Computed values

formula & space group & case & theory & remark & result & observed \\
\hline
SnSi₄C₅ & No. 160 & shear strain of +6.75% between the [11̄00] and [0001] directions & GFN1-xTB (tight binding) & - & hole effective mass (harmonic mean over directions) 1.129 m₀; strain energy Es 15.62 meV per atom; τ 6.419 GPa & - \\
ZnSiN₂ (zinc silicon nitride) & No. 160 & at a pressure of 15 GPa & PBEsol & - & hole effective mass (harmonic mean over directions) 0.668 m₀ & - \\
MgZnO₂ & No. 6 & (010)-plane biaxial strain: +1% & PBE & - & hole effective mass (harmonic mean over directions) 0.885 m₀; strain energy Es 1.246 meV per atom; average in-plane normal stress (+ tensile, − compressive) 1.799 GPa & - \\
InS (indium monosulfide) & - & ultrathin sheet & r2SCAN & - & hole effective mass (harmonic mean over directions) 3.898 m₀ & - \\
Na₂As₂SnS₆ & No. 147 & - & PBE & - & hole effective mass (harmonic mean over directions) 1.097 m₀ & - \\
ScGaO3 & R32 & - & r2SCAN & doubtful & hole effective mass (harmonic mean over directions) 1.386 m₀ & - \\
Co2SbAsS2 & P21 & -0.8% biaxial strain in the (001) plane & PBE & - & hole effective mass (harmonic mean over directions) 0.529 m₀; strain energy Es 2.065 meV per atom; average in-plane normal stress (+ tensile, − compressive) -2.566 GPa & - \\
Cs₄PbSnSe₆ & No. 8 & - & LDA & doubtful & hole effective mass (harmonic mean over directions) 0.427 m₀ & - \\
TiC₂O₆ & No. 21 & - & r2SCAN & - & hole effective mass (harmonic mean over directions) 1.977 m₀ & - \\
TiF₂Cl₂ & No. 65 & (010)-plane biaxial strain: +0.5% & LDA & doubtful & hole effective mass (harmonic mean over directions) 1.432 m₀ & - \\
RbCuMnS₂ & No. 119 & (100)-plane biaxial strain: +0.5% & PBEsol & - & hole effective mass (harmonic mean over directions) 1.106 m₀; maximum local spin moment 3.615 μB; strain energy Es 0.182 meV per atom; average in-plane normal stress (+ tensile, − compressive) 0.426 GPa & - \\
ZrSn₂S₆ & No. 12 & - & GLLB-SC & - & hole effective mass (harmonic mean over directions) 1.331 m₀ & - \\
ScInN₂ & No. 6 & - & SCAN & - & hole effective mass (harmonic mean over directions) 0.619 m₀ & - \\
Sc₂GaAlO₆ & No. 146 & - & LDA & doubtful & hole effective mass (harmonic mean over directions) 1.045 m₀ & - \\
Sc₂Ge₂Te₅ & No. 164 & - & rev-vdW-DF2 & - & hole effective mass (harmonic mean over directions) 0.707 m₀ & - \\
Pb₂InNbO₆ (lead indium niobate) & No. 38 & - & PBE & - & hole effective mass (harmonic mean over directions) 0.655 m₀ & - \\
defect chalcopyrite cadmium gallium selenide & - & (110)-plane biaxial strain: +1% & GLLB-SC & - & hole effective mass (harmonic mean over directions) 0.411 m₀ & - \\
KLuHf₂O₆ & No. 25 & - & PBE & doubtful & hole effective mass (harmonic mean over directions) 1.909 m₀ & - \\
Mo2SeS3 & P3m1 & - & LDA & - & hole effective mass (harmonic mean over directions) 0.796 m₀ & - \\
HfGe₂SiO₈ & No. 47 & - & PBE & - & hole effective mass (harmonic mean over directions) 1.954 m₀; Voigt–Reuss–Hill shear modulus 116.3 GPa; isotropic Young's modulus in the Voigt–Reuss–Hill (VRH) scheme 294.5 GPa & - \\
As₄Se₃S₃ & - & ultrathin sheet, εxx = +4%, other strain components zero, x ∥ shortest lattice vector & GLLB-SC & - & hole effective mass (harmonic mean over directions) 0.677 m₀ & - \\
GaN & P63/mmc & at 1.5 GPa & WC & - & hole effective mass (harmonic mean over directions) 1.551 m₀ & GaN (zincblende, wurtzite) at ambient pressure: hole mass 0.6 m_e (300 K) \\
Cu2Ga2S3Se & C2 & - & vdW-DF-C09 & - & hole effective mass (harmonic mean over directions) 0.297 m₀ & - \\
YLu2ScO6 & R3 & +0.5% biaxial strain in the (11-20) plane & r2SCAN & doubtful & hole effective mass (harmonic mean over directions) 1.256 m₀ & - \\